Calculated properties

| Formula | Case | Functional | Remark | Trap level E$_{t}$(+1/0) measured from E$_{V}$ of the MoS$_{2}$ monolayer [eV] |
|---|---|---|---|---|
| S on O's site near the interface of amorphous HfO2 on monolayer MoS2 | 0.9 Å into the amorphous HfO2 from interface 2, at a site bonded to 3 Hf | HISS | one site in one model; a metastable level in HSE06; includes a wider rearrangement of the stack; the same calculation in HSE06 missed its lab check | 0.99 |